Calculated properties

Task: estimate the r2SCANh result for trigonal OsTi2 [P-3m1].
Answer: average volume per atom 15 A^3/atom

Q: What does DFT-r2SCAN give for orthorhombic SrCs2O2 [Ibam]?
A: The average volume per atom is 27 A^3/atom.

Q: What does DFT-r2SCAN give for orthorhombic Na2Rb [Imma]?
A: The electrical resistivity due to phonon scattering at room temperature in the direction of highest conductivity, calculated with r²SCAN is 17.62 uOhm cm, the resistivity anisotropy ρ_max/ρ_min (r2SCAN) is 1.21, the ρph(77 K) from Ziman's formula with r2SCAN is 4.52 uOhm cm, the r2SCAN relative temperature coefficient of the electron-phonon resistivity, d(ln ρ)/dT, at room temperature is 0.339 % per K, the Drude mean free time of electrons at room temperature from the r2SCAN functional is 20.7 fs and the ħω_p (r²SCAN) is 3.45 eV.

Task: estimate the r2SCAN+rVV10 result for rhombohedral TaRbB6O12 [R-3].
Answer: density 3.65 g/cm³, formation energy ΔEcp relative to the most competing phases 46 meV/atom and atomisation energy per atom 6.74 eV atom⁻¹

Task: estimate the DFT-r2SCAN result for orthorhombic Ca3LaB3O9 [Ama2].
Answer: formation energy per atom -3.2 eV atom⁻¹

Q: What does Boltzmann equation in PET-MAD, on a structure that the potential relaxed and DFT didn't give for monoclinic Sc3LiB2O8 [C2/m] (temperature: 300)?
A: The coherence (tunnelling) conductivity normalised to total κL at room temperature (BTE, MLIP force constants) is 11 %, the τ_4ph⁻¹/τ_tot⁻¹ for heat-carrying phonons at room temperature (machine-learned potential, Boltzmann equation) is 14 % and the κ-weighted median phonon MFP (MLIP, BTE, 300 K) is 12.9 nm.

Q: What does r2SCAN, quasi-harmonic to first order give for rhombohedral Ho4Ba3O9 [R-3c]?
A: The mean linear thermal expansion coefficient at room temperature from r2SCAN is 8.7 ppm/°C, the mean linear CTE (300–1000 K, r2SCAN) is 9.6 ppm/°C, the average Grüneisen parameter at room temperature (r2SCAN) is 1.43 and the αV BT (300 K, r²SCAN) is 3.03 MPa/K.

Q: What does DFT-r2SCAN give for rhombohedral TaSn2ScO6 [R3m]?
A: The average volume per atom is 14 A^3/atom.

Q: What does DFT-r2SCAN give for hexagonal RuZrSi [P-62m]?
A: The flat-surface solar absorptance is 45 %, the quasi-static Q_LSPR (−ε1/ε2) at 532 nm is 0.00, the reflectance R at λ = 532 nm is 53 %, the visible light transmittance of a film 10 nm thick is 17 % and the ΔR between polarizations at 532 nm is 4 points.

Q: What does r2SCAN+rVV10 with independent particles and HSE06's gap, at long wavelengths give for rhombohedral Ga3InTeSe3 [R3m]?
A: The independent-particle birefringence Δn in the long-wavelength limit is 0.034 and the static refractive index in the independent-particle approximation is 2.78.

Task: estimate the linear response in PBEsol result for Pt4CuGaGe [P4/mmm].
Answer: dimensionless e-ph coupling constant 0.19

Task: estimate the r2SCAN+rVV10 result for trigonal AgLaBaCl6 [P3].
Answer: calculated VBM–CBM gap 3.6 eV